Calculated properties

TiPdSi [P-62m]; PET-MAD-S 1.6 (machine-learned potential); bulk modulus 170 GPa
Zn4SiGe3O12 [R3]; PBEsol; bulk modulus 218 GPa
CsCrTe2 [C2/m]; r2SCAN; bulk modulus 34 GPa
In5PAs3Sb [Imm2]; PBEsol; bulk modulus 54 GPa
SrCaNi4Sn2 [P-6m2]; SevenNet-0 (machine-learned potential); bulk modulus 63 GPa
Ir4Co [R-3m]; r2SCAN; bulk modulus 336 GPa
LuScNi2Ga4 [Amm2]; PBEsol; bulk modulus 117 GPa
CsTiO6I [P312]; PBEsol; bulk modulus 52 GPa
TiNb2Ru3 [P-3m1]; PET-OMAD-S (machine-learned potential); bulk modulus 230 GPa
La2PdN2 [I4/mmm]; PBEsol; bulk modulus 120 GPa
Y4Au4Si3Ge [Cm]; r2SCAN; bulk modulus 100 GPa
LaPd2Zn2 [Fmmm]; PBEsol; bulk modulus 100 GPa